Calculated properties

| Formula | Case | Method | Remark | Result |
|---|---|---|---|---|
| a free-standing (110) film of 8 cation layers cut from monoclinic (P21/c) Hf0.5Zr0.5O2 | Hf and Zr in alternate planes, with 1 × (O replaced by 2 Cl) on each face per 38 Å² cell | r²SCAN+rVV10 | not checked against measurements | relaxation of the metal-layer spacing d_1,2 compared with the bulk crystal (first layer on the side with the higher vacuum energy level) -4.3 %; relaxation of the metal-layer spacing d_2,3 compared with the bulk crystal (first layer on the side with the higher vacuum energy level) 1.9 %; relaxation of the metal-layer spacing d_3,4 compared with the bulk crystal (first layer on the side with the higher vacuum energy level) -0.8 %; relaxation of the metal-layer spacing d_4,5 compared with the bulk crystal (first layer on the side with the higher vacuum energy level) 0.6 %; relaxation of the metal-layer spacing d_5,6 compared with the bulk crystal (first layer on the side with the higher vacuum energy level) -0.8 %; relaxation of the metal-layer spacing d_6,7 compared with the bulk crystal (first layer on the side with the higher vacuum energy level) 1.8 % |
| unsupported (011) nanosheet comprising 8 cationic layers of m-HfO2 (P21/c) | 37 Å² surface cell, 5 H2O added to each of the top and bottom faces | r²SCAN+rVV10 | not checked against measurements | interlayer relaxation between cation layers 1 and 2 relative to the bulk (numbered from the surface, averaged over both faces) 2.5 %; interlayer relaxation between cation layers 2 and 3 relative to the bulk (numbered from the surface, averaged over both faces) -0.7 %; interlayer relaxation between cation layers 3 and 4 relative to the bulk (numbered from the surface, averaged over both faces) 1.7 %; interlayer relaxation between cation layers 4 and 5 relative to the bulk (numbered from the surface, averaged over both faces) -0.4 % |
| isolated slab of 8 cation layers cleaved from bulk Fm-3m fluorite CeO2 parallel to (110) | under +2% biaxial strain, clean surfaces | r²SCAN+rVV10 | this method missed its lab check | interlayer relaxation between cation layers 1 and 2 relative to the bulk (numbered from the surface, averaged over both faces) -15.6 %; interlayer relaxation between cation layers 2 and 3 relative to the bulk (numbered from the surface, averaged over both faces) 8.7 %; interlayer relaxation between cation layers 3 and 4 relative to the bulk (numbered from the surface, averaged over both faces) -4.5 %; interlayer relaxation between cation layers 4 and 5 relative to the bulk (numbered from the surface, averaged over both faces) 3.7 % |
| unsupported (0001) nanosheet of 6 cation layers taken from the wurtzite polymorph of ZnO (P6_3mc) | 2×2 surface unit cell, area 36 Å², 1 Cl⁻ added to the positively charged face and an equal number of H⁺ to the negatively charged face | r²SCAN+rVV10 | not checked against measurements | interlayer relaxation between cation layers 1 and 2 relative to the bulk (numbered from the positive polar surface) -3.7 %; interlayer relaxation between cation layers 2 and 3 relative to the bulk (numbered from the positive polar surface) -2.3 %; interlayer relaxation between cation layers 3 and 4 relative to the bulk (numbered from the positive polar surface) -2.2 %; interlayer relaxation between cation layers 4 and 5 relative to the bulk (numbered from the positive polar surface) -2.1 %; interlayer relaxation between cation layers 5 and 6 relative to the bulk (numbered from the positive polar surface) -1.9 % |